Computed values

- Mg2GdLi in I4/mmm, fixed Mg2GdAg cell: PBEsol+U net magnetic moment μ 0.00 μ_B/atom
- MnFeCo4Ga2 in P4/mmm: HISS net magnetic moment μ 1.56 μ_B/atom
- YTiGe in I4/mmm: r²SCAN net magnetic moment μ 0.61 μ_B/atom
- Ni7Zn3 in C2/m, FM spin arrangement: r²SCAN net magnetic moment μ 0.24 μ_B/atom
- Ti3Ag3Au in Cmmm: MS-B86bl net magnetic moment μ 0.09 μ_B/atom
- CeFeSi in P4/nmm, +0.75% biaxial strain in the (001) plane: PBEsol net magnetic moment μ 0.06 μ_B/atom
- Zr2OsCo in R-3m, -1.5% (110) biaxial strain: HISS (remark: not the ground state) net magnetic moment μ 0.00 μ_B/atom
- Fe2PtPd3Ni2 in Pmmm: MS-B86bl net magnetic moment μ 1.21 μ_B/atom
- FeAgO4 in I-4, +1.6% (100) biaxial strain: PBEsol+SOC net magnetic moment μ 0.16 μ_B/atom
- HfTi2Cr2N5 in R3m, (10-10) in-plane biaxial strain of -3.6%, no out-of-plane cell relaxation: r²SCAN net magnetic moment μ 0.44 μ_B/atom
- Mn3PtPdNi7 in Pmmm, external pressure of 6 GPa: SOGGA net magnetic moment μ 1.14 μ_B/atom
- CaYFe2O5 in P4/mmm: HSE06 net magnetic moment μ 1.00 μ_B/atom
- KOsF6 in R-3: HSE06 net magnetic moment μ 0.38 μ_B/atom
- YMn3Ga9 in C2/m, fixed YMn3Al9 cell: HSE06 net magnetic moment μ 0.70 μ_B/atom
- BaCr2GaO8 in P-3, FM spin arrangement: r²SCAN net magnetic moment μ 0.08 μ_B/atom
- IrNi6Au in P4/mmm, fixed IrNi6Cu cell: r²SCAN net magnetic moment μ 0.65 μ_B/atom
- CaFeIrGe2 in I-4m2: vdW-DF2 net magnetic moment μ 0.31 μ_B/atom
- MnFe2Pb3 in Cmmm: LDA net magnetic moment μ 0.87 μ_B/atom
- Mn2PbAl in P4/mmm, fixed Mn2GaAl cell: r²SCAN net magnetic moment μ 1.55 μ_B/atom
- La2Rh4CoBi3 in P-4m2: r2SCAN+SOC net magnetic moment μ 0.24 μ_B/atom
- Ti5Tl3 in Cmmm: PBEsol net magnetic moment μ 0.09 μ_B/atom
- RhPtNiGa in F-43m: LDA net magnetic moment μ 0.20 μ_B/atom
- Fe5RuPd4 in Cmmm, -3% biaxial strain in the (100) plane, other dimensions held: r²SCAN net magnetic moment μ 1.64 μ_B/atom
- B2 MnPd in Pm-3m, +2.4% biaxial strain in the (001) plane: WC (remark: not the ground state) net magnetic moment μ 2.20 μ_B/atom
- CoNi4Ru2Al4 in P3m1: r²SCAN net magnetic moment μ 0.32 μ_B/atom
- Cr4Al11 in P-1, at 4 GPa: SOGGA (remark: doubtful: the cells may differ in a second way, such as a distortion that only some of them made, so their differences needn't come from the stated change) net magnetic moment μ 0.00 μ_B/atom
- Ta3Nb2CrC6 in P3m1, -3% [1-100] uniaxial strain: optB86b-vdW net magnetic moment μ 0.13 μ_B/atom
- AgCrTeF2 in P4/mmm, parallel spin configuration: r²SCAN net magnetic moment μ 0.67 μ_B/atom
- Ni7Ag in Fmm2: mBEEF net magnetic moment μ 0.66 μ_B/atom
- fcc Fe in Fm-3m, -0.5% [110] uniaxial strain: AM05 net magnetic moment μ 2.36 μ_B/atom; vs observed: Fe (fcc, Fm-3m): saturation moment per atom = 2.5 μB (film, metastable fcc, epitaxial, high-spin, lattice constant 3.65 A)
- Pt3AlNi4 in Pmm2: MGGAC net magnetic moment μ 0.44 μ_B/atom
- C6H8Cl6Cu2N4 in P-1, -2.4% (001) biaxial strain: optB88-vdW (remark: not the ground state) net magnetic moment μ 0.08 μ_B/atom